DFT results

* intermetallic RhPt$_{7}$ in Fm$\bar{3}$m: r²SCAN magnetic moment 0.41 μB per atom
* Eu1 O6 Sb2 in P$\bar{3}$1m: r²SCAN magnetic moment 0.00 μB per atom
* ordered Hf$_{0.5}$Ti$_{0.5}$Fe in Cmcm: r²SCAN magnetic moment 0.00 μB per atom
* sodium europium niobium phosphide Na$_{5}$EuNbP$_{4}$ in Cc: r²SCAN magnetic moment 0.64 μB per atom
* Mn8Sn2B3 in Pmmn: r²SCAN magnetic moment 0.00 μB per atom
* C$_{32}$H$_{26}$CoF$_{6}$N$_{4}$O$_{6}$ in P$\bar{1}$: r2SCAN+rVV10 magnetic moment 0.04 μB per atom
* Co1 Cs1 O8 S2 in P$\bar{1}$: r2SCAN+U magnetic moment 0.00 μB per atom
* HfTi5In6 in Immm: r²SCAN magnetic moment 0.00 μB per atom
* In2VO5 in Pna21: r2SCAN+U magnetic moment 0.12 μB per atom
* intermetallic Nb$_{3}$V$_{4}$Fe$_{2}$ in P$\bar{1}$: r²SCAN magnetic moment 0.23 μB per atom
* Cl6 Mn1 Te1 in C2/m: r2SCAN+U+rVV10 magnetic moment 0.00 μB per atom
* intermetallic ScHf$_{3}$Mn$_{8}$ in Cm: r²SCAN magnetic moment 0.39 μB per atom
* sodium neptunium fluoride Na$_{2}$NpF$_{8}$ in I4/mmm: r2SCAN+U magnetic moment 0.09 μB per atom
* gallium neptunium chloride Ga$_{2}$NpCl$_{6}$ in P4$_{2}$/mnm: r2SCAN+U magnetic moment 0.00 μB per atom
* calcium palladium silicide Ca$_{5}$Pd$_{2}$Si in I4/mcm: r²SCAN magnetic moment 0.07 μB per atom
* intermetallic YMgZr$_{2}$Ir$_{4}$ in R$\bar{3}$m: r²SCAN magnetic moment 0.12 μB per atom